Calculated properties

Al(111) on Hf-ended SrHfO3(101) (orthorhombic perovskite structure) | r²SCAN+rVV10 | interfacial separation: 2.34 Å
Zn substituting for Ga at the Pt(311)/GaN(10-10) interface, 2.02×10¹⁴ per cm² | HSE06 (remark: the reference site may not be converged; this method puts another site lower; an idealized interface; the same calculation in r2SCAN failed its lab check on Si and Ge) | bulk-to-interface segregation energy ΔE_seg (GaN bulk reference): -1.60 eV
2D heterostructure W0.5Mo0.5S2/MoTe2 | HSE06 with r²SCAN's spin-orbit shift | computed bandgap of MoTe2: 1.367 eV | computed bandgap of W0.5Mo0.5S2: 2.051 eV
zinc-blende AgI (110) covered by chalcopyrite-type ZnSnSb2 (110) | HSE06 (remark: not checked against measurements) | valence band offset Ev(ZnSnSb2) − Ev(AgI): 1.15 eV | conduction band offset Ec(ZnSnSb2) − Ec(AgI): -0.76 eV
cubic AlAs (110) covered by tetragonal CuAlSe2 (110) | r²SCAN+rVV10 with HSE06 band edges (remark: this method missed its lab check) | conduction band offset Ec(CuAlSe2) − Ec(AlAs): 0.11 eV
ZrN/GaAs (110) Schottky contact | r2SCAN | γ_int: 1.46 J/m^2
β-Ga1.75Al0.25O3/β-Al1.25In0.5Ga0.25O3 heterojunction on β-In0.25Ga1.75O3(001) | a dielectric-dependent hybrid + spin-orbit coupling | conduction band offset Ec(β-Al1.25In0.5Ga0.25O3) − Ec(β-Ga1.75Al0.25O3): 0.349 eV | computed bandgap of β-Ga1.75Al0.25O3: 4.956 eV | computed bandgap of β-Al1.25In0.5Ga0.25O3: 5.525 eV
β-Al0.75Ga1.25O3/β-Al1.25In0.5Ga0.25O3 on β-Ga2O3(010) | a dielectric-dependent hybrid + spin-orbit coupling | conduction band offset Ec(β-Al1.25In0.5Ga0.25O3) − Ec(β-Al0.75Ga1.25O3): -0.356 eV | computed bandgap of β-Al0.75Ga1.25O3: 5.781 eV | computed bandgap of β-Al1.25In0.5Ga0.25O3: 5.590 eV
ScPd on InAlAs2(001) | r²SCAN with HSE06 band edges (remark: this method failed its lab check) | Schottky barrier Φn: 0.32 eV | Schottky barrier Φp: 1.04 eV
C49-TiSi2/Si (110) Schottky contact, with interfacial Er | r2SCAN | γ_int: 0.69 J/m^2
bismuth replacing germanium or silicon at the interface of Si0.5Ge0.5 grown on (001)-oriented germanium, 1.55×10¹⁴ per cm² | r2SCAN (remark: the alloy is an ordered stand-in) | substitutional impurity energy in the bulk of the germanium, referenced to the principal interfacial site: 0.08 eV | energy for Ge-site substitution in the sixth atomic plane of Ge with respect to the main interfacial site: 0.08 eV | site energy when replacing a host atom in the third germanium atomic layer, with the main interface site taken as zero: 0.06 eV | energy difference ΔE (substitutional site in the 2nd Ge atomic plane minus main interfacial site): 0.04 eV | E(Ge site, 1st atomic layer of Ge) − E(main interface site): 0.06 eV | energy with respect to the main interfacial site when replacing germanium in the first atomic layer of Si0.5Ge0.5: 0.00 eV
monoclinic Ba2Bi2O5 (100)/orthorhombic SiSe2 (110) interface | r²SCAN+rVV10 | work of separation per unit area: 0.20 J/m^2 | shortest film–substrate distance: 2.71 Å | interfacial dipole shift: 0.08 eV